crystal & space group & theory & result \\
\hline
orthorhombic CaLaGa$_{4}$ & Immm, no. 71 & DFT-r2SCAN & shear modulus μ 48.1 GPa; E 115 GPa; transverse contraction ratio 0.19; mass per unit volume 5.38 g cm⁻³; bulk modulus (K) 60.8 GPa; universal anisotropy factor A$_{U}$ 0.24 \\
Ti3InN & Cmmm & DFT-r2SCAN & orbital-resolved DOS at E$_{F}$ for Ti 3d (eV⁻¹ per Ti atom) 0.96; orbital-resolved DOS at E$_{F}$ for In 5s (eV⁻¹ per In atom) 0.022; orbital-resolved DOS at E$_{F}$ for In 5p (eV⁻¹ per In atom) 0.21; orbital-resolved DOS at E$_{F}$ for N 2p (eV⁻¹ per N atom) 0.040 \\
trigonal KBiTeO$_{6}$ & P312, no. 149 & DFT-HSE06 & computed bandgap energy 3.09 eV \\
orthorhombic Sr$_{2}$Pt$_{3}$Si$_{5}$ & Ibam, no. 72 & DFT-r2SCAN & Pt–Si nearest-neighbor distance 2.46 Å; Sr–Si nearest-neighbor distance 3.11 Å \\
AmSi2 & I41/amd & DFT-r2SCAN & CIELAB lightness L* 79; CIE a* -2; b* coordinate in CIELAB colour space 5; CIELAB chroma 5 \\
Sc4In3Ge & Pmm2 & DFT-r2SCAN & CIELAB lightness L* 73; CIE a* -1; b* coordinate in CIELAB colour space 4; CIELAB chroma 5 \\
monoclinic ordered SnBr$_{0.5}$Cl$_{1.5}$ & C2/m, no. 12 & r2SCAN+rVV10 & electron effective mass along b 0.40 m_0; electron effective mass m$_{e}$* at 23° to [101] 0.57 m_0; effective mass of electrons in the [10$\bar{1}$] direction 0.72 m_0 \\
tetragonal YCuBN & P4/nmm, no. 129 & DFT-r2SCAN & C$_{11}$ 263 GPa; C$_{12}$ 139 GPa; C$_{13}$ 92.2 GPa; C$_{33}$ 365 GPa; C$_{44}$ 108 GPa; C$_{66}$ 128 GPa \\
rhombohedral Co$_{2}$Ni$_{4}$Cu & R$\bar{3}$m, no. 166 & DFT-r2SCAN & volume 10.7 Å3/atom \\
Ag2S2O7 & C2/m & DFT-r2SCAN & r2SCAN-calculated gap in the absence of spin-orbit effects 2.63 eV \\
monoclinic Ba$_{2}$GaAl$_{2}$ & C2/m, no. 12 & DFT-r2SCAN & C$_{46}$ -1.3 GPa \\
orthorhombic La$_{6}$BiS$_{4}$ & Cmcm, no. 63 & r2SCAN+rVV10 & magnetic moment per atom 0.00 Bohr magnetons per atom \\
Ti2FeNiIr2Al2 & P-4m2 & DFT-r2SCAN & largest local spin moment inside an integration sphere 1.45 μ_B \\
orthorhombic LaY$_{2}$Pt$_{4}$ & Immm, no. 71 & DFT-r2SCAN & (ρλ)_max (worst transport axis) 24.4 ×10⁻¹⁶ Ω m² \\
orthorhombic Ca$_{6}$AuIn$_{5}$ & Cmmm, no. 65 & DFT-r2SCAN & average QTAIM atomic volume of Ca 15.3 Å3; average QTAIM atomic volume of Au 38.7 Å3; average QTAIM atomic volume of In 39.8 Å3 \\
K2ZrGe2O7 & C2/c & r2SCAN shifted to the HSE06 gap & direct-transition absorption onset at α = 1 × 10⁴ cm⁻¹ 6.27 eV; computed absorption edge offset above E$_{g}$ 0.33 eV; direct-transition absorption onset at α = 10 × 10⁴ cm⁻¹ 6.71 eV; direct optical absorption coefficient α at λ = 589 nm 0.00 per μm; theoretical maximum power conversion efficiency of a 0.5 μm thick solar cell from direct absorption 0.0 % \\
Tl2PtTe3O12 & R-3m & DFT-r2SCAN & computed smallest direct gap including spin–orbit coupling (SOC) 1.90 eV \\
orthorhombic Fe$_{2}$IrSi & Immm, no. 71 & DFT-r2SCAN & Fe local moment 2.79 μ_B; Ir local moment 0.24 μ_B; Si local moment -0.08 μ_B \\
monoclinic CdPdBr$_{5}$ & C2/c, no. 15 & r2SCAN+rVV10 & interband contribution to ε$_{2}$ at 3 eV 2.4; interband contribution to ε$_{2}$ at 5 eV 2.0 \\
monoclinic Ca$_{2}$ScOsO$_{6}$ & P2$_{1}$/c, no. 14 & DFT-r2SCAN & largest local spin moment inside an integration sphere 1.35 μ_B; splitting between spin-up and spin-down bands averaged over the top 1 eV of filled states 0.017 eV; average spin splitting in the lowest 1 eV of unoccupied states 0.016 eV; ΔE (lowest non-altermagnetic order minus lowest altermagnetic order) 0.0 meV per magnetic atom \\
orthorhombic VFeCu & Cmcm, no. 63 & DFT-r2SCAN & average QTAIM atomic volume of V 10.4 Å3; average QTAIM atomic volume of Fe 13.6 Å3; average QTAIM atomic volume of Cu 13.0 Å3 \\
triclinic C$_{20}$H$_{14}$ClNO$_{3}$ & P$\bar{1}$, no. 2 & r2SCAN+rVV10 & ⟨q$_{Bader}$⟩(C) 0.16 e; ⟨q$_{Bader}$⟩(H) 0.14 e; ⟨q$_{Bader}$⟩(O) -1.20 e; ⟨q$_{Bader}$⟩(N) -1.33 e; ⟨q$_{Bader}$⟩(Cl) -0.26 e \\
Y2PtAl & P21/m & DFT-r2SCAN & volume 23.4 Å3/atom \\
Ca5Bi6O8Br12 & Immm & DFT-r2SCAN & Bi 6s orbital occupancy per atom 1.8; centre of gravity of the occupied Bi 6s states with respect to the top of the valence band -8.31 eV; Bi 6p orbital occupancy per atom 1.4; centre of gravity of the occupied Bi 6p states with respect to the top of the valence band -3.20 eV; O 2p orbital occupancy per atom 5.0; centre of gravity of the occupied O 2p states with respect to the top of the valence band -2.37 eV \\